Crystal; Symmetry; Functional; Remark; Energy of mixing ΔE_mix (reference states: TiNbO₄ and RuNbO₄, both in space group I4̄m2) [meV/atom]
orthorhombic TiRuNb₂O₈; C222; MACE-MPA-0 (machine-learned potential); doubtful: the cell and its end members may not have kept one structure; -11.28